{"compound": "Ti(NH2) on N/Ti-terminated TiN(100)", "method": "rev-vdW-DF2", "shortest bond from adsorbate Ti to surface N [Å]": 1.87, "shortest bond from adsorbate Ti to surface Ti [Å]": 2.80, "shortest bond from adsorbate N to surface Ti [Å]": 2.25, "Ti-N bond length within the adsorbate [Å]": 2.01, "longest N-H bond length within the adsorbate [Å]": 1.03}